r²SCAN gives Nb$_2$VGa$_3$F$_{18}$ [P$\bar{1}$, #2] (remark: doubtful: it includes the strain energy of another functional's geometry) an energy of mixing from NbGaF6 and VGaF6 in the R-3 structure of 142.5 meV/atom.